First-principles data

At the rev-vdW-DF2//r²SCAN+rVV10 level, a restructured amorphous Si3N4 surface bearing NH2 and NH following uptake of 5.2 HF per nm² (1.16 nm² cell) (remark: a rebuilt layer, which a real surface needn't reach; one patch of a glass that a learned potential made) shows a change in the vacuum level from the unmodified surface, with potentials aligned deep in the slab of 0.22 eV.

At the transition-state theory on rev-vdW-DF2//r²SCAN+rVV10 level, the reaction O-[C4H12NSi]* + Hf(OtBu)4 → O-Hf(OtBu)3* + [C4H12NSi]OtBu (Hf(OtBu)4 = tetrakis(tert-butoxo)hafnium) at a full inhibitor layer of bis(dimethylamino)dimethylsilane (bound by SiMe2(NMe2)2 + H* → SiC4H12N* + C2H7N; 2.1 per nm²) on amorphous SiO2 surface with an OH density of 4.1 nm⁻² (1.45 nm² cell, gas at 10 Pa) (remark: not checked against measurements; crowded by its periodic images; one patch of a glass that a learned potential made; the slab has a lower form; with estimated vibrations) shows a lg(k/s⁻¹) for the reaction starting from the adsorbed state, 250 °C of -20.3.

According to HSE06-D3(BJ)//r²SCAN+rVV10 with a CCSD(T) cluster correction, the reaction F* + H* → HF(g) (recombinative desorption) at two bonded surface atoms (Si-F and Si-H) on otherwise H-covered Si(110) (1.25 nm² cell) (remark: r2SCAN+rVV10 missed its lab check on barriers) has an activation barrier of 3.24 eV, an activation energy of the reverse reaction starting from the adsorbed products of 0.22 eV and an overall kinetic barrier for reaction and desorption (largest cumulative climb between any state and a later one) of 3.24 eV.

According to scalar-relativistic ωB97M-V, the Ti–Pd pair (neutral atoms, isolated) (lowest electronic state found, relative to the separate atoms) (remark: not checked against measurements) has a two-body interaction energy at 0.6 Å separation of 974.1 eV, a two-body interaction energy at 0.7 Å separation of 543.6 eV, a two-body interaction energy at 0.8 Å separation of 311.0 eV, a two-body interaction energy at 0.9 Å separation of 184.8 eV, a two-body interaction energy at 1 Å separation of 113.1 eV and a two-body interaction energy at 1.1 Å separation of 69.91 eV.

At the transition-state theory on ωB97M-V//PBE0-D3(BJ) level, the gas-phase reaction Si(iPr)(NMe2)3 → SiH(NMe2)3 + propene (remark: not checked against measurements) shows a common logarithm of the unimolecular rate coefficient in the high-pressure limit (s⁻¹), 200 °C of -27.0, a common logarithm of the unimolecular rate coefficient in the high-pressure limit (s⁻¹), 300 °C of -20.0 and a common logarithm of the unimolecular rate coefficient in the high-pressure limit (s⁻¹), 400 °C of -15.1.

At the ωB97M-V//PBE0-D3(BJ) level, the gas-phase reaction Al(EtCp) → AlH + cyclo[C(CHCH3)CHCHCHCH] (remark: not checked against measurements) shows an enthalpy of reaction at 298 K of 294.9 kJ/mol.

According to RPBE-D3//r²SCAN+rVV10, ClF3 adsorbed on bare Ge(100), with buckled dimers (p(2×2)) (coverage 0.78 per nm², reacted: split into Cl (on Ge) and 3 × F (on Ge), 3 Cl-F bonds opened) (remark: the same calculation in r2SCAN+rVV10 missed its lab check) has a reactive adsorption energy from the gas (negative if exothermic) of -10.09 eV.

According to ωB97M-V//r²SCAN+rVV10, the etch reaction InF3(s) + pyridine(g) → InF3(py)(g) (py = pyridine) of solid InF3 (space group R-3c) (remark: only r2SCAN+rVV10 has a lab check's verdict) has an overall reaction energy, normalized per atom removed of 1.86 eV.

At the ωB97M-V//ωB97X-D3(BJ) level, the gas-phase dissociative electron attachment e⁻ + Si(CH2SiMe3)F3 → Si(CH2SiMe3)F2 + F⁻ (remark: not checked against measurements) shows a thermodynamic threshold energy at 0 K of 3.73 eV.

At the PBEsol ΔSCF on r²SCAN+rVV10 geometries level, a surface Rh atom (bonded to 9 Rh, and to C of the adsorbate; 0.1 Å above the adsorbate-free surface's top heavy atom; one of 4 alike) beside intact adsorbed dicobalt hexacarbonyl tert-butylacetylene on bare Rh(111) (coverage 1.01 per nm²) (remark: its lab check passed, but had no case like this; at best metastable, as a reacted form is lower) shows a Rh 3d5/2 BE (vs. EF, one-point calibration to experiment) of 307.00 eV and a ΔEB(Rh 3d5/2) relative to the substrate line of -0.22 eV.

According to r²SCAN+rVV10, wurtzite ZnO with 16.7% Cd on the cation sublattice (stress-free, one quasi-random Zn40Cd8O48 cell) has a calculated density of 6.008 g/cc, an effective polar phonon frequency (⊥ c) of 392 cm-1 and an effective IR-active phonon frequency for E ∥ c of 367 cm-1.

According to DFT (r2SCAN), an amorphous Al2O3 film with TaN(001) top and bottom electrodes (interface 1) (remark: one small model of the interface; the same calculation in HSE06 failed its lab check) has an electron Schottky barrier height at the metal/oxide interface of 0.44 eV.

According to DFT (r2SCAN), a B-for-Mg substitution (B_Mg) in rock-salt MgO (in its lowest form at each charge) (remark: not checked against measurements) has a V_rel (q = 0) of 2.4 Å3.

According to r²SCAN+rVV10//rev-vdW-DF2, CN on Si-terminated t-WSi2(112) (1.24 nm² cell) (remark: not checked against measurements; the surface itself rearranges; lies above a mixture of thinner and denser layers in rev-vdW-DF2) has an average formation energy per adsorbate at a coverage of 6.4 nm⁻², relative to gas-phase CH4, NH3 and H2 of 2.89 eV and an average formation energy per adsorbate at a coverage of 8.0 nm⁻², relative to gas-phase CH4, NH3 and H2 of 2.97 eV.

According to DD-PBE0, interstitial O in amorphous In-Ga-Zn-O with an In:Ga:Zn atomic ratio of 3:1:1 (at a site where it rests at charge 0 as a peroxide ion, with O bonded to Zn at 1.97 Å, Ga at 2.04 Å, and O bonded to In at 2.09 Å, In at 2.19 Å) (remark: a learned potential made the glass; not checked against measurements, and a related check on crystals missed; a single hole may be bound too weakly; one site in one model) has a (-/0) level's depth below the conduction band minimum of -0.06 eV, a (2-/-) level's depth below the conduction band minimum of 1.46 eV, a (-/0) level relative to the valence band maximum of 3.03 eV and a (2-/-) level relative to the valence band maximum of 1.51 eV.

At the r²SCAN+rVV10 level, wurtzite AlN alloyed with Zn and Si at 25% and 25% of the cation sites, respectively (stress-free, one quasi-random Al24Zn12Si12N48 cell) shows a cell volume per cation of 20.76 Å3, a lattice parameter ratio c/a of 1.617 and a mean wurtzite u value of 0.3780.

According to r²SCAN+rVV10, the band of the antisymmetric Hf-Cl stretch of Cl bonded to Hf (2 modes per cell) at the reacting site after the step C-H* + HfCl4 → C-HfCl3* + HCl on diamond(111), with one H on each top C atom (0.9 nm² cell) (remark: not checked against measurements; the product may have lower forms) has a per-cell infrared absorption intensity for light polarized normal to the surface of 0.0 km/mol.

At the harmonic transition-state theory on RPBE//rev-vdW-DF2 level, Al(CH3)3Cl* + MoCl4* → Al(CH3)2Cl* + Mo(CH3)Cl4* on Mo(110) (remark: a pose with a barely broken bond is lower; only an estimate, as no saddle converged; a reactant or product has no intact minimum) shows a common logarithm of the rate constant of the forward reaction in s⁻¹ per site, at 200 °C and unit coverages of 13.0, a common logarithm of the rate constant of the forward reaction in s⁻¹ per site, at 300 °C and unit coverages of 12.8 and a common logarithm of the rate constant of the forward reaction in s⁻¹ per site, at 400 °C and unit coverages of 12.7.

According to PBEsol ΔSCF on r²SCAN+rVV10 geometries, a Si atom (bonded to H and Cl, and to 2 Ni of the surface) of intact adsorbed SiH3Cl on clean NiAl(110) (coverage 1.08 per nm²) (remark: its lab check passed, but had no case like this; partly dissociated, with a bond stretched by over 18%; at best metastable, as a reacted form is lower) has a Si 2p3/2 BE (vs. EF, one-point calibration to experiment) of 100.77 eV.

At the transition-state theory on PBE0-D3(BJ) level, the gas-phase reaction Hf(NMe2)3(OEt) → Hf(NMe2)3(OH) + C2H4 (remark: not checked against measurements) shows a common logarithm of the unimolecular rate coefficient in the high-pressure limit (s⁻¹), 200 °C of -17.5, a common logarithm of the unimolecular rate coefficient in the high-pressure limit (s⁻¹), 300 °C of -12.1 and a common logarithm of the unimolecular rate coefficient in the high-pressure limit (s⁻¹), 400 °C of -8.3.

At the r²SCAN+rVV10//rev-vdW-DF2 level, the reaction TaBr5(g) + 7 SiH2Cl2(g) → TaSi2(s) + 5/2 SiHCl3(g) + 5/2 SiH2Br2(g) + 13/2 HCl(g) (remark: this method missed its lab check, putting depositions too far uphill) shows an E_elec(products) − E_elec(reactants) of 3.65 eV, a free energy of reaction, ΔGr, at 200 °C and a partial pressure of 1 bar for each gas of 1.60 eV, a free energy of reaction, ΔGr, at 300 °C and a partial pressure of 1 bar for each gas of 1.20 eV and a free energy of reaction, ΔGr, at 400 °C and a partial pressure of 1 bar for each gas of 0.80 eV.

At the rev-vdW-DF2//PBE0-D3(BJ) level, the gas-phase reaction CH2CCCCH2 → CH2CCCCH + H shows an enthalpy of reaction at 298 K of 350.3 kJ/mol.

At the transition-state theory on rev-vdW-DF2//r²SCAN+rVV10 level, the reaction O-[C4H12NSi]* + MoF6 → O-MoF5* + [C4H12NSi]F at a full inhibitor layer of bis(dimethylamino)dimethylsilane (bound by SiMe2(NMe2)2 + H* → SiC4H12N* + C2H7N; 1.8 per nm²) on amorphous Al2O3 surface with an OH density of 7.2 nm⁻² (1.11 nm² cell, gas at 10 Pa) (remark: not checked against measurements; an unconfirmed saddle; one patch of a glass that a learned potential made; the slab has a lower form; with estimated vibrations) shows a log10 of the site-normalised net rate (s⁻¹) at 250 °C, parallel reactions not considered of -3.8, a log10 of the site-normalised net rate (s⁻¹) at 400 °C, parallel reactions not considered of -3.1 and a log10 of the site-normalised net rate (s⁻¹) at 550 °C, parallel reactions not considered of -2.6.

According to LAK on r²SCAN geometries, an O atom (neighbours Ga at 1.83 Å (which has 4 O), In at 2.09 Å (5 O), In at 2.15 Å (5 O); 3.02 Å from the defect) at an O vacancy (charge 0; the missing O was bonded to 3 In and 1 Ga; nearest metals Ga at 1.5 Å, In at 1.8 Å, In at 2.4 Å, In at 3.3 Å and Ga at 3.3 Å) in amorphous indium gallium oxide with an atomic In:Ga ratio of 3:1 (remark: such values missed their lab check; a learned potential made the glass) has a ¹⁷O C_Q of 4.50 MHz and an asymmetry parameter η of the electric field gradient tensor of 0.32.